Simulation summary

Σ27 (552)[1-10] symmetric tilt grain boundary in fcc Ir; DFT (PBEsol) (remark: not checked against measurements); work of separation (W_sep): 4.70 J/m^2
(22-41) TB in WC-type TaN; DFT (PBEsol) (remark: not checked against measurements); work of separation (W_sep): 3.99 J/m^2
the Σ3 (552)/(112)[1-10] asymmetric tilt grain boundary in fcc Cu; DFT (PBEsol) (remark: not checked against measurements); work of separation (W_sep): 3.45 J/m^2
Σ3 (110) twist grain boundary in diamond-cubic Si; DFT (r2SCAN) (remark: not checked against measurements); work of separation (W_sep): 2.72 J/m^2
Σ3 (77-8)/(-1-14) [1-10] asymmetric tilt GB in bcc Mo; RPBE (remark: not checked against measurements); work of separation (W_sep): 4.87 J/m^2
the Σ5 (001) twist grain boundary in L12 Al3Sc; DFT (PBEsol) (remark: not checked against measurements; the cut leaves faces that lie above the crystal's plain ones); work of separation (W_sep): 2.28 J/m^2
the (211) twin boundary in C54 TiSi2, with a the shortest axis and c the longest; RPBE (remark: not checked against measurements); work of separation (W_sep): 1.98 J/m^2
Σ3 (11-1)/(-1-15)[1-10] asymmetric tilt grain boundary in CsCl-type IrAl; DFT (PBEsol) (remark: not checked against measurements); work of separation (W_sep): 4.45 J/m^2
[1-100](1 1 -2 12) STGB of hcp Ru; RPBE (remark: not checked against measurements); work of separation (W_sep): 3.55 J/m^2
CsCl-type NiAl(110) with 27.6 O/nm² at its interface with another CsCl-type NiAl(110), listed from the bottom up, close-packed rows parallel; DFT (PBEsol) (remark: the same calculation in r2SCAN missed its lab check; an idealized interface; the parted faces rebuild; a lower structure may exist); work of separation for the easiest cleavage plane: 2.27 J/m^2
the (107)[010] symmetric tilt grain boundary in C11b MoSi2; RPBE (remark: not checked against measurements); work of separation (W_sep): 2.53 J/m^2
Σ5 (110)/(7-10)[001] asymmetric tilt grain boundary in bcc W; DFT (r2SCAN) (remark: not checked against measurements); work of separation (W_sep): 4.94 J/m^2